DFT results

Task: estimate the r2SCAN result for the (100) surface of KAg2In3 [Cmcm].
Answer: workfunction 2.80 eV

Task: estimate the PBEsol result for CuHfSi2 [P4/nmm, no. 129] (compare: mixture).
Answer: PBEsol equilibrium volume 14.79 Å3/atom and PBEsol formation energy -0.552 eV/atom

Task: estimate the r2SCAN+rVV10 result for InAgSiSe4 [I-4, no. 82].
Answer: calculated density 5.01 g/cc, energy above the convex hull of competing phases 15 meV atom⁻¹ and cohesive energy Ec 3.57 eV/atom

Task: estimate the r2SCAN+rVV10 result for MgPTe3 (001) [C2/m, no. 12].
Answer: surface formation energy 0.13 J/m2